Computed values

Crystal; Space group; Theory; Remark; Magnetization M [μB per atom]
O₃Pd₂; Cmmm, no. 65; r²SCAN; -; 0.01
Mg₃Pd₂₀Si₆; I4/mmm, no. 139; r²SCAN; -; 0.00
Ta3Pd; P4/nmm; r²SCAN; -; 0.00
HfO₄Th; P2/c, no. 13; r2SCAN+rVV10; -; 0.00
Hg3Te2Cl2; I213; r2SCAN+rVV10; -; 0.00
Cu₂MgSnTe₄; I4̄, no. 82; r²SCAN; -; 0.00
LuMn₂NSi; Cmcm, no. 63; r²SCAN; -; 0.00
Li2MgGeTe4; I-42m; r2SCAN+rVV10; -; 0.00
Bi₁₆NiO₅₆Ti₁₅; C2, no. 5; r²SCAN; -; 0.00
LuO₂Sc; R3̄m, no. 166; r²SCAN; -; 0.00
MgNi; P4/nmm, no. 129; r²SCAN; the magnetic order is undecided; 0.00
Se₄SiTb₅; I4/m, no. 87; r²SCAN; 4f moments left out; 0.00
B₁₂BeN₂; R3̄m, no. 166; r2SCAN+rVV10; -; 0.00
BeB2C2; P-3m1; r²SCAN; -; 0.00
Nb₃S₄Se; P6̄m2, no. 187; r2SCAN+rVV10; the magnetic order is undecided; 0.00
Al₂CaO₄; R3̄m, no. 166; r²SCAN; -; 0.00